Within r²SCAN, Ni3CuAl2 (P3m1) ((11-20) biaxial strain, ε = +1.2%) is found to have an average DOS within approximately ±0.2 eV of the Fermi level of 0.697 states/eV per atom, a ΔE vs. the undeformed cell of 3.230 meV/atom and a mean in-plane normal stress in the tension-positive convention of 3.544 GPa.
Within MACE-MPA-0 (machine-learned potential), Sc2PAs (R-3m) is found to have an atomic volume of 20 Å³ per atom.
Within r²SCAN, L12 VPt3 (P = 1.5 GPa) (remark: doubtful) is found to have a mean magnitude of the group velocity on the Fermi surface of 2.957 10⁵ m/s.
Within EAM (force field), TiCoPtAl (F-43m) (+2.4% uniaxial deformation along [001]) is found to have a ΔE vs. the undeformed cell of -2.018 meV/atom and a uniaxial stress (tension positive) of -1.846 GPa.
TiZrBi (P4/nmm) was studied in PBEsol+U, where its atomic volume equals 22 Å³ per atom.
CrRh (Pmma) was studied in r²SCAN, where its atomic volume equals 13 Å³ per atom.
Within MACE-MPA-0 (machine-learned potential), MgMnCoPt (P-43m) is found to have an incompressibility of 141 GPa.
LuScMn4C4 (F222) ((001) biaxial strain, ε = +1.2%) was studied in r²SCAN, where its theoretical band gap equals 0.0 eV.
CaAuZn2Ga (I4mm) was studied in PBEsol+D3(BJ), where its average DOS within approximately ±0.2 eV of the Fermi level equals 0.433 states/eV per atom.
Ni4SiGe3 (Pm) (+3% biaxial strain in the (010) plane, other dimensions held) was studied in DFT-LDA, where its average DOS within approximately ±0.2 eV of the Fermi level equals 0.295 states/eV per atom and its mean in-plane normal stress in the tension-positive convention equals 9.835 GPa.
Within GW (G0W0 from r2SCAN), Al2ClBr5 (Pm) (remark: doubtful: differences from other cells or methods may come from unequal k-meshes, smearings or other settings) is found to have a theoretical minimum vertical band gap of 7.217 eV.
Within HSE, chalcopyrite cadmium silicon arsenide (I-42d) (-2% uniaxial deformation along [001]) is found to have a mean transverse normal strain of 0.715 %.